Q: What does ωB97M-V//r²SCAN+rVV10 with a CCSD(T) cluster correction give for the etch step (*Si)2(*SiH)SiH + H2O(g) + NH3(g) → (*Si)2(*SiH)Si(OH) + H2(g) + NH3(g) (H2O replacing H, with NH3 as the proton's relay) on Si(100)-(2×1), with one H on each dimer atom (1.18 nm² cell) (remark: r2SCAN+rVV10 missed its lab check on barriers; the saddle may be that of another motion)?
A: The transition-state energy (relative to the separated reactants) is 0.38 eV.

Task: estimate the HSE06-D3(BJ)//r²SCAN+rVV10 result for the reaction O-Ti(NMe2)3* + O3 → O-Ti(NMe2)2(NMeCH2-OOOH)* (oxidant's insertion; following O-H* + Ti(NMe2)4 → O-Ti(NMe2)3* + HNMe2; the grafted Ti is bonded to one O of the surface) on anatase TiO2(001) ALD starting surface with 4.7 terminal hydroxyls (OH) per nm² (A = 1.28 nm² per surface cell) (remark: not checked against measurements; one determinant describes ozone poorly; the starting surface has a lower form).
Answer: transition-state energy (relative to the separated reactants) -0.36 eV and reverse barrier 2.08 eV

Q: What does PBE0-D3(BJ) on r²SCAN+rVV10 geometries give for the reaction Ge-S + H2 → Ge-H + H-S of one molecule with one Ge-S bond in GeS2 (amorphous) (one scissile bond of 2.25 Å selected for a low-lying transition state, with 4 S around the target Ge and 2 Ge around the leaving S, whose other bond is at 104° to it) (remark: barely checked against measurements; a learned potential made the glass; other bonds change too; probably about 0.2 eV too low, to judge by coupled cluster on molecules; the highest of 2 saddles; includes a lasting rearrangement of the glass; a higher saddle may lie on the way)?
A: The transition-state energy (relative to the free gas and the empty glass) is 0.57 eV.

Task: estimate the PBE0-D3(BJ) on r²SCAN+rVV10 geometries result for the reaction Si-N + CH3OH → Si-OCH3 + H-N of one molecule with one Si-N bond in amorphous Si40O40N18C10H14 cell representing SiOCN with 11 at.% H (for one typical Si–N bond of length 1.72 Å, Si bound to 2 O and 2 N, departing N bound to 3 Si, Si–N–Si angles of 122° and 127° to this bond) (remark: barely checked against measurements; the glass is a bond-switching model; other bonds change too; probably about 0.2 eV too low, to judge by coupled cluster on molecules; the attacked bond doesn't fully break).
Answer: transition-state energy (relative to the free gas and the empty glass) 2.42 eV and activation barrier (from the molecule's lowest state beside the bond) 2.60 eV

Q: What does rev-vdW-DF2 on r²SCAN+rVV10 geometries give for the reaction Si-N + CH3OH → Si-OCH3 + H-N of one molecule with one Si-N bond in amorphous SiBCN with 8% H (modelled as Si28B24N54C8H10) (mean over 3 typical bonds) (remark: barely checked against measurements; the glass is a bond-switching model; this glass's gap and easiest reactions may be those of defects; probably about 0.2 eV too low, to judge by coupled cluster on molecules; many such bonds gave no path; at some sites the attacked bond doesn't fully break)?
A: The transition-state energy (relative to the free gas and the empty glass) is 2.66 eV and the activation barrier (from the molecule's lowest state beside the bond) is 2.72 eV.

Task: estimate the PBE0-D3(BJ) on r²SCAN+rVV10 geometries result for the reaction Si-O + H2S → Si-SH + H-O of one molecule with one Si-O bond in amorphous silicon oxycarbide with 9% C and no H (modelled as Si42C10O64) (at one 1.67 Å bond picked as typical, with the attacked Si bonded to 3 O and 1 C, and the leaving O to 2 Si at an angle of 131° to the bond) (remark: barely checked against measurements; the glass is a bond-switching model; other bonds change too; probably about 0.2 eV too low, to judge by coupled cluster on molecules; the highest of 2 saddles).
Answer: transition-state energy (relative to the free gas and the empty glass) 2.22 eV and activation barrier (from the molecule's lowest state beside the bond) 2.75 eV

Q: What does PBE0-D3(BJ) on r²SCAN+rVV10 geometries give for the reaction Si-O + H2 → Si-H + H-O of one molecule with one Si-O bond in amorphous SiO2 of ordinary density, built by bond switching (at one 1.64 Å bond picked for a low transition state, with the attacked Si bonded to 4 O, and the leaving O to 2 Si at an angle of 129° to the bond) (remark: barely checked against measurements; the glass is a bond-switching model; probably about 0.2 eV too low, to judge by coupled cluster on molecules)?
A: The transition-state energy (relative to the free gas and the empty glass) is 1.94 eV and the activation barrier (from the molecule's lowest state beside the bond) is 2.07 eV.

Q: What does rev-vdW-DF2//r²SCAN+rVV10 give for the reaction O-H* + AlMe2(OiPr) → O-AlMe(OiPr)* + CH4 (first ligand exchange) on hydroxylated m-ZrO2(-111) (2.3 terminal OH, 2.3 bridging OH and 2.3 H2O per nm²) (A = 1.33 nm² per surface cell) (remark: r2SCAN+rVV10 missed its lab check on barriers)?
A: The transition-state energy (relative to the separated reactants) is -1.50 eV and the reverse barrier (from the adsorbed products) is 2.30 eV.

Task: estimate the r²SCAN on r²SCAN+rVV10 geometries result for the reaction Ge-Ge + H2O → Ge-OH + H-Ge of one molecule with one Ge-Ge bond in GeSe (amorphous) (at a 2.59 Å bond chosen for low transition-state and product energies, attacked Ge: 2 Se + 1 Ge, leaving Ge: 3 Se + 1 Ge at 107°, 116° and 122° to the bond) (remark: barely checked against measurements; a learned potential made the glass; probably about 0.2 eV too low, to judge by coupled cluster on molecules; the highest of 2 saddles).
Answer: transition-state energy (relative to the free gas and the empty glass) 0.61 eV and activation barrier (from the molecule's lowest state beside the bond) 0.49 eV

Q: What does rev-vdW-DF2//r²SCAN+rVV10 give for the etch step (*Ge)2(*GeH)Ge(OCH3) + HCl(g) → (*Ge)2GeCl(OCH3) + *GeH2 (HCl breaking the Ge-Ge dimer bond) on (2×1)-reconstructed Ge(100) surface with each dimer atom capped by a single H (simulation cell of 1.28 nm²) (remark: r2SCAN+rVV10 missed its lab check on barriers)?
A: The transition-state energy (relative to the separated reactants) is 0.89 eV and the reverse barrier is 1.50 eV.

Q: What does PBE0-D3(BJ) on r²SCAN+rVV10 geometries give for the reaction Zn-O + H2 → Zn-H + H-O of one molecule with one Zn-O bond in amorphous ZnSnO3 (at one 1.99 Å bond picked as typical, with the attacked Zn bonded to 4 O, and the leaving O to 4 Zn at angles of 90°, 109° and 113° to the bond) (remark: barely checked against measurements; a learned potential made the glass; other bonds change too; probably about 0.2 eV too low, to judge by coupled cluster on molecules; the search is unsure in glasses with a metal; reducing the cations instead may be far more favourable; a higher saddle may lie on the way)?
A: The transition-state energy (relative to the free gas and the empty glass) is 1.79 eV.

Q: What does rev-vdW-DF2 on r²SCAN+rVV10 geometries give for the reaction Si-O + HBr → Si-Br + H-O of one molecule with one Si-O bond in methyl-terminated OSG (SiCOH) with Me/Si ≈ 0.33 (Si30C10O55H30 cell) (single typical site: bond length 1.62 Å, Si under attack with 4 O neighbors, departing O with 2 Si neighbors and a bond angle of 137°) (remark: barely checked against measurements; the glass is a bond-switching model; probably about 0.2 eV too low, to judge by coupled cluster on molecules; the attacked bond doesn't fully break)?
A: The transition-state energy (relative to the free gas and the empty glass) is 1.42 eV and the activation barrier (from the molecule's lowest state beside the bond) is 1.34 eV.

Q: What does rev-vdW-DF2 on r²SCAN+rVV10 geometries give for the reaction La-O + H2 → La-H + H-O of one molecule with one La-O bond in LaAlO3 (amorphous) (for cleavage of one typical La–O bond of length 2.68 Å, La center bound to 6 O, departing O bound to 1 Al and 3 La, angles at O of 92°, 100° and 141° to the bond) (remark: barely checked against measurements; a learned potential made the glass; other bonds change too; probably about 0.2 eV too low, to judge by coupled cluster on molecules; the search is unsure in glasses with a metal; the attacked bond doesn't fully break)?
A: The transition-state energy (relative to the free gas and the empty glass) is 2.13 eV and the activation barrier (from the molecule's lowest state beside the bond) is 1.19 eV.

Q: What does r²SCAN+rVV10 give for the reaction Si-O + H2S → Si-SH + H-O of one molecule with one Si-O bond in HfSiO4 (amorphous) (single Si–O bond (1.61 Å) chosen for low TS and product energies, attacked Si with 4 O neighbours, leaving O with 1 Si and 1 Hf neighbours at an angle of 137° to the bond) (remark: barely checked against measurements; a learned potential made the glass; other bonds change too; probably about 0.2 eV too low, to judge by coupled cluster on molecules; the search is unsure in glasses with a metal; the highest of 2 saddles; the attacked bond doesn't fully break; a higher saddle may lie on the way)?
A: The transition-state energy (relative to the free gas and the empty glass) is 0.08 eV.

Q: What does r²SCAN+rVV10 give for the reaction Ge-Se + NH3 → Ge-NH2 + H-Se of one molecule with one Ge-Se bond in GeSe2 (amorphous) (single typical site: bond length 2.4 Å, Ge under attack with 4 Se neighbors, departing Se with 2 Ge neighbors and a bond angle of 101°) (remark: barely checked against measurements; a learned potential made the glass; probably about 0.2 eV too low, to judge by coupled cluster on molecules; the highest of 2 saddles; a higher saddle may lie on the way)?
A: The transition-state energy (relative to the free gas and the empty glass) is 1.44 eV and the activation barrier (from the molecule's lowest state beside the bond) is 1.06 eV.

Task: estimate the r²SCAN+rVV10 result for the reaction Ta-N + NH3 → Ta-NH2 + H-N of one molecule with one Ta-N bond in amorphous Ta3N5 (at one 2.2 Å bond picked for a low transition state and for a low product, with the attacked Ta bonded to 6 N, and the leaving N to 3 Ta at angles of 94° and 172° to the bond) (remark: barely checked against measurements; a learned potential made the glass; other bonds change too; probably about 0.2 eV too low, to judge by coupled cluster on molecules; the search is unsure in glasses with a metal; the attacked bond doesn't fully break).
Answer: transition-state energy (relative to the free gas and the empty glass) 0.57 eV

Task: estimate the rev-vdW-DF2 on r²SCAN+rVV10 geometries result for the reaction Si-O + NH3 → Si-NH2 + H-O of one molecule with one Si-O bond in TiSi2O6 (amorphous) (3 typical bonds, averaged) (remark: barely checked against measurements; a learned potential made the glass; probably about 0.2 eV too low, to judge by coupled cluster on molecules; the search is unsure in glasses with a metal; at some sites the attacked bond doesn't fully break; at some sites it includes a lasting rearrangement of the glass).
Answer: transition-state energy (relative to the free gas and the empty glass) 1.72 eV

Q: What does PBE0-D3(BJ) on r²SCAN+rVV10 geometries give for the reaction La-O + NH3 → La-NH2 + H-O of one molecule with one La-O bond in amorphous La2O3 (at one 2.36 Å bond picked as typical, with the attacked La bonded to 6 O, and the leaving O to 4 La at angles of 100°, 120° and 133° to the bond) (remark: barely checked against measurements; a learned potential made the glass; other bonds change too; probably about 0.2 eV too low, to judge by coupled cluster on molecules; the search is unsure in glasses with a metal; the attacked bond doesn't fully break; a higher saddle may lie on the way)?
A: The transition-state energy (relative to the free gas and the empty glass) is 1.11 eV.

Q: What does PBE0-D3(BJ) on r²SCAN+rVV10 geometries give for the reaction Ta-O + HBr → Ta-Br + H-O of one molecule with one Ta-O bond in amorphous Ta2O5 (at one 2.01 Å bond picked for a low transition state, with the attacked Ta bonded to 5 O, and the leaving O to 3 Ta at angles of 100° and 141° to the bond) (remark: barely checked against measurements; a learned potential made the glass; probably about 0.2 eV too low, to judge by coupled cluster on molecules; the search is unsure in glasses with a metal; the attacked bond doesn't fully break)?
A: The transition-state energy (relative to the free gas and the empty glass) is 0.66 eV and the activation barrier (from the molecule's lowest state beside the bond) is 0.34 eV.

Q: What does rev-vdW-DF2 on r²SCAN+rVV10 geometries give for the reaction Si-O + CH3OH → Si-OCH3 + H-O of one molecule with one Si-O bond in borophosphosilicate glass with three B and two P to 14 Si (modelled as Si28B6P4O75) (at one 1.6 Å bond picked as typical, with the attacked Si bonded to 4 O, and the leaving O to 2 Si at an angle of 138° to the bond) (remark: barely checked against measurements; the glass is a bond-switching model; probably about 0.2 eV too low, to judge by coupled cluster on molecules; a higher saddle may lie on the way)?
A: The transition-state energy (relative to the free gas and the empty glass) is 1.76 eV and the activation barrier (from the molecule's lowest state beside the bond) is 1.45 eV.

Q: What does r²SCAN+rVV10 give for the reaction Sr-O + H2 → Sr-H + H-O of one molecule with one Sr-O bond in SrTiO3 (amorphous) (for cleavage of one typical Sr–O bond of length 2.48 Å, Sr center bound to 6 O, departing O bound to 1 Ti and 3 Sr, angles at O of 99°, 110° and 149° to the bond) (remark: barely checked against measurements; a learned potential made the glass; other bonds change too; probably about 0.2 eV too low, to judge by coupled cluster on molecules; the search is unsure in glasses with a metal; reducing the cations instead may be far more favourable; the attacked bond doesn't fully break)?
A: The transition-state energy (relative to the free gas and the empty glass) is 1.89 eV and the activation barrier (from the molecule's lowest state beside the bond) is 1.37 eV.

Q: What does r²SCAN on r²SCAN+rVV10 geometries give for the reaction Al-N + NH3 → Al-NH2 + H-N of one molecule with one Al-N bond in amorphous Al3O3N (at one 2.04 Å bond picked for a low transition state, with the attacked Al bonded to 1 O and 3 N, and the leaving N to 4 Al at angles of 107°, 110° and 112° to the bond) (remark: barely checked against measurements; a learned potential made the glass; other bonds change too; probably about 0.2 eV too low, to judge by coupled cluster on molecules; the search is unsure in glasses with a metal)?
A: The transition-state energy (relative to the free gas and the empty glass) is 1.39 eV.

Q: What does r²SCAN on r²SCAN+rVV10 geometries give for the reaction B-N + HBr → B-Br + H-N of one molecule with one B-N bond in sp²-hybridized amorphous BN (bond selected as typical, B–N distance 1.48 Å, first shell of 3 N for the attacked B and 3 B for the leaving N, B–N–B angles involving the bond 105°, 108°) (remark: barely checked against measurements; the glass is a bond-switching model; probably about 0.2 eV too low, to judge by coupled cluster on molecules; the highest of 3 saddles)?
A: The transition-state energy (relative to the free gas and the empty glass) is 2.76 eV and the activation barrier (from the molecule's lowest state beside the bond) is 2.34 eV.

Q: What does r²SCAN on r²SCAN+rVV10 geometries give for the reaction Si-O + H2 → Si-H + H-O of one molecule with one Si-O bond in B-doped silica glass with B/Si = 4/15 (simulated as Si30B8O72) (at one 1.63 Å bond picked for a low transition state and for a low product, with the attacked Si bonded to 4 O, and the leaving O to 1 B and 1 Si at an angle of 137° to the bond) (remark: barely checked against measurements; the glass is a bond-switching model; probably about 0.2 eV too low, to judge by coupled cluster on molecules)?
A: The transition-state energy (relative to the free gas and the empty glass) is 2.20 eV and the activation barrier (from the molecule's lowest state beside the bond) is 2.03 eV.

Q: What does r²SCAN on r²SCAN+rVV10 geometries give for the reaction Si-F + H2S → Si-SH + HF of one molecule with one Si-F bond in amorphous fluorinated silicon oxide (SiOF) with 7 at.% fluorine (simulation cell Si36F8O68) (3 typical bonds, averaged) (remark: barely checked against measurements; the glass is a bond-switching model; probably about 0.2 eV too low, to judge by coupled cluster on molecules)?
A: The transition-state energy (relative to the free gas and the empty glass) is 2.08 eV and the activation barrier (from the molecule's lowest state beside the bond) is 1.85 eV.

Q: What does r²SCAN+rVV10 give for the reaction Sb(CH3)3(g) → Sb(CH3)2* + CH3* (dissociative adsorption) at the two atoms of one dimer (bare As and bare As) on clean β2(2×4) reconstruction of InAs(001) (at a top dimer, A_cell = 2.96 nm²) (remark: this method missed its lab check on barriers; a higher saddle may lie on the way; the saddle covers only part of the step)?
A: The transition-state energy (relative to the separated reactants) is 1.52 eV.

Q: What does HSE06-D3(BJ)//r²SCAN+rVV10 give for the etch step (*N)2(*NH)SiF + HCl(g) → (*N)2SiClF···*NH2 (HCl adding across the Si-N back bond (to *NH)) on a-Si3N4 (NH2 areal density = 4.3 nm⁻², NH areal density = 4.3 nm⁻²) (reacting Si with initial Si–F 1.61 Å and Si–N 1.70, 1.78 and 1.82 Å, 1.16 nm² supercell) (remark: r2SCAN+rVV10 missed its lab check on barriers; a barrierless path may exist; a higher saddle may lie on the way; its edge-sharing tetrahedra may be unusually reactive; one patch of a glass that a learned potential made; one site of one small amorphous model; other bonds change too; the surface is metastable, as it has a lower form)?
A: The transition-state energy (relative to the separated reactants) is 0.24 eV and the reverse barrier is 2.52 eV.

Task: estimate the r²SCAN on r²SCAN+rVV10 geometries result for the reaction Si-H + NH3 → Si-NH2 + H2 of one molecule with one Si-H bond in hydrogenated amorphous silicon, with 10% H (modelled as H12Si108) (at one 1.5 Å bond picked for a low transition state, with the attacked Si bonded to H at 1.50, Si at 2.32, Si at 2.36 and Si at 2.37 Å, and the leaving H to 1 Si) (remark: barely checked against measurements; a learned potential made the glass; some cells of the glass have a lower form; probably about 0.2 eV too low, to judge by coupled cluster on molecules; the highest of 2 saddles).
Answer: transition-state energy (relative to the free gas and the empty glass) 0.98 eV

Q: What does rev-vdW-DF2 on r²SCAN+rVV10 geometries give for the reaction Si-O + HF → Si-F + H-O of one molecule with one Si-O bond in Na2Si2O5 (amorphous) (3 typical bonds, averaged) (remark: barely checked against measurements; a learned potential made the glass; probably about 0.2 eV too low, to judge by coupled cluster on molecules; the search is unsure in glasses with a metal; at some sites a higher saddle may lie on the way)?
A: The transition-state energy (relative to the free gas and the empty glass) is 0.83 eV.

Q: What does r²SCAN+rVV10 give for the reaction Al-O + H2 → Al-H + H-O of one molecule with one Al-O bond in Zr2Al2O7 (amorphous) (at one 1.86 Å bond chosen for a low-energy saddle point, where the Al under attack has 5 O neighbours and the leaving O has 2 Al and 2 Zr, its other bonds lying at 90°, 132° and 140° to this one) (remark: barely checked against measurements; a learned potential made the glass; probably about 0.2 eV too low, to judge by coupled cluster on molecules; the search is unsure in glasses with a metal)?
A: The transition-state energy (relative to the free gas and the empty glass) is 1.26 eV and the activation barrier (from the molecule's lowest state beside the bond) is 0.33 eV.

Task: estimate the r²SCAN on r²SCAN+rVV10 geometries result for the reaction Si-N + HCl → Si-Cl + H-N of one molecule with one Si-N bond in Hf2Si2O5N2 (amorphous) (search over bonds of this kind, lowest result) (remark: barely checked against measurements; a learned potential made the glass; probably about 0.2 eV too low, to judge by coupled cluster on molecules; the search is unsure in glasses with a metal; the molecule may have easier ways to react; the attacked bond doesn't fully break).
Answer: transition-state energy (relative to the free gas and the empty glass) 1.13 eV

Task: estimate the r²SCAN on r²SCAN+rVV10 geometries result for the reaction Si-O + H2S → Si-SH + H-O of one molecule with one Si-O bond in Si2N2O (amorphous) (search over bonds of this kind, lowest result) (remark: barely checked against measurements; a learned potential made the glass; probably about 0.2 eV too low, to judge by coupled cluster on molecules; the attacked bond doesn't fully break).
Answer: transition-state energy (relative to the free gas and the empty glass) 1.08 eV